DFT results

compound	space group	theory	formation energy [eV per atom]
BiSbF	C2/m	r2SCAN+rVV10	-0.94
CaBeMn3O8	R-3m	HSE06 hybrid DFT	-1.91
double perovskite AlH6K2Na	-	r2SCAN meta-GGA	-0.34
BIr6Zr2	Fm-3m	r2SCAN meta-GGA	-0.89